H/Ge(110) surface, H-covered everywhere but the reaction site, reaction Cl* + H* → HCl(g) (recombinative desorption) at two bonded surface atoms (Ge-Cl and Sn-H), 1.36 nm² surface cell / r2SCAN+rVV10 / E$_{ZPE}$(TS) − E$_{ZPE}$(initial state) -0.08 eV / ΔZPE of reaction (to separated products) -0.04 eV
H-terminated Si(001)-(2×1) with one subsurface Sb atom directly below the reaction site, reaction H* + H* → H2(g) (recombinative desorption) at neighbouring atoms of two dimers in one row (Si-H and Si-H), 2.36 nm² surface cell / r2SCAN+rVV10 (remark: its electronic state is in doubt) / E$_{ZPE}$(TS) − E$_{ZPE}$(initial state) -0.12 eV / ΔZPE of reaction (to separated products) -0.15 eV
Si(100)-(2×1) with one OH and one H on each dimer, all OH on the same side of the dimer row, etch step (*Si)2(*SiH)Si(OH) + HF(g) + HF(g) → (*Si)2(*SiH)SiF + HF(g) + H2O(g) (HF replacing OH, with a second HF as the proton's relay), 1.18 nm² surface cell / r2SCAN+rVV10 (remark: the saddle covers only a later part of the step) / zero-point correction to the activation barrier from the adsorbed state 0.02 eV / zero-point vibrational energy correction to the TS energy, with separated reactants as the zero of energy 0.20 eV
Mo(110) + 0.9 Cl nm⁻² (terrace), etch step *MoO2Cl + *Cl → MoO2Cl2(g) (the Mo is an adatom, and takes Cl from the terrace), 1.12 nm² surface cell / r2SCAN+rVV10 / ZPE(TS) − ZPE(IS) -0.02 eV / ΔZPE of reaction with the products at infinite separation 0.01 eV
CuCl2(001), ligand transfer Cl* + HCOOH → HCOO* + HCl, which hands HCOO to a top Cu atom (originally bonded to 4 Cl), 1.67 nm² cell / r2SCAN+rVV10 (remark: a lower magnetic state may exist; the saddle may be that of another motion) / zero-point correction to the activation barrier from the adsorbed state -0.11 eV / zero-point vibrational energy correction to the TS energy, with separated reactants as the zero of energy -0.09 eV
α-cristobalite SiO2(101) with 4.9 single silanols per nm², reaction O-Mo(NtBu)2(NMe2)* + H2O → O-Mo(NtBu)(NHtBu)(NMe2)(OH)* (addition across a double bond; following O-H* + Mo(NtBu)2(NMe2)2 → O-Mo(NtBu)2(NMe2)* + HNMe2; the grafted Mo is bonded to one O of the surface), 1.63 nm² cell / r2SCAN+rVV10 / zero-point energy correction to the activation energy from the adsorbed state -0.09 eV / ZPE correction to the apparent activation barrier, measured from the separated reactants -0.04 eV / zero-point vibrational contribution to ΔE$_{ads}$ in the pre-reaction state 0.06 eV / change in the product's energy relative to the separated reactants on including ZPE 0.12 eV
clean GaAs(001)-c(4×4)α surface, reaction PH3(g) → PH2* + H* (dissociative adsorption; PH2 goes to the Ga atom and H to the As atom) at the two atoms of one dimer (bare Ga and bare As), for the centre dimer of a block in a cell of 1.28 nm² / r2SCAN+rVV10 / zero-point energy correction to the activation energy from the adsorbed state -0.12 eV / ZPE correction to the apparent activation barrier, measured from the separated reactants -0.04 eV / zero-point vibrational contribution to ΔE$_{ads}$ in the pre-reaction state 0.08 eV / change in the product's energy relative to the separated reactants on including ZPE 0.03 eV
otherwise clean Si(001)-(2×1) with one subsurface P atom directly below the reaction site, reaction SiH3* → SiH2* + H* (decomposition of an adsorbed fragment; the group's H moves to a surface Si atom that is three or more bonds from its site, and its Si atom bonds to a surface Si atom that is two bonds from its site) at the two atoms of one dimer (Si-SiH3 and Si-H), 2.36 nm² surface cell / r2SCAN+rVV10 (remark: a bare dimer is flat rather than buckled in some state; its electronic state is in doubt) / E$_{ZPE}$(TS) − E$_{ZPE}$(initial state) -0.10 eV